DFT results

formula & symmetry & theory & result \\
\hline
CsK3Zn2H8 & P-3m1 & r²SCAN & magnitude of the Zn quadrupole coupling constant 0.487 MHz; maximum zinc nuclear quadrupole resonance (NQR) frequency 0.146 MHz \\
magnesium hexafluorogermanate & R-3 & r²SCAN & magnitude of the Ge quadrupole coupling constant 1.44 MHz; maximum germanium nuclear quadrupole resonance (NQR) frequency 0.241 MHz; V_zz(F) 15.2 ×10²¹ V/m²; EFG asymmetry parameter η at the F site 0.11 \\
Ba2Al2Ge2P & C2/m & r²SCAN & magnitude of the Al quadrupole coupling constant 1.43 MHz; maximum aluminum nuclear quadrupole resonance (NQR) frequency 0.427 MHz; V_zz(Ge) -4.26 ×10²¹ V/m²; EFG asymmetry parameter η at the Ge site 0.86; magnitude of the Ge quadrupole coupling constant 20.2 MHz; maximum germanium nuclear quadrupole resonance (NQR) frequency 3.15 MHz \\
Ca3V2O3S4 & P6_3 & r²SCAN & magnitude of the O quadrupole coupling constant 1.34 MHz; maximum oxygen nuclear quadrupole resonance (NQR) frequency 0.375 MHz \\
InRuF6 & C2/m & r2SCAN+rVV10 & magnitude of the Ru quadrupole coupling constant 182 MHz; maximum ruthenium nuclear quadrupole resonance (NQR) frequency 54.3 MHz \\
Na2InCrO4 & P2/m & r2SCAN+U & magnitude of the Cr quadrupole coupling constant 4.99 MHz; maximum chromium nuclear quadrupole resonance (NQR) frequency 2.55 MHz \\
C10H14Cl2CoN2O2 & P-1 & r2SCAN+rVV10 & magnitude of the Co quadrupole coupling constant 117 MHz; maximum cobalt nuclear quadrupole resonance (NQR) frequency 24.1 MHz; V_zz(O) -14.8 ×10²¹ V/m²; EFG asymmetry parameter η at the O site 0.63; magnitude of the O quadrupole coupling constant 9.15 MHz; maximum oxygen nuclear quadrupole resonance (NQR) frequency 2.58 MHz \\
Ba2Pt2Al & R-3m & r2SCAN+rVV10 & magnitude of the Al quadrupole coupling constant 9.77 MHz; maximum aluminum nuclear quadrupole resonance (NQR) frequency 2.93 MHz \\